Q: What does r²SCAN+rVV10 give for amorphous Zn0.56Si0.24In0.12Ga0.08O1.34 (remark: a learned potential made the glass; this method failed its lab check; its conductivities tend to be low)?
A: The Allen–Feldman thermal conductivity κAF at 300 K is 0.667 W/mK and the thermal diffusivity (300 K) is 0.274 mm²/s.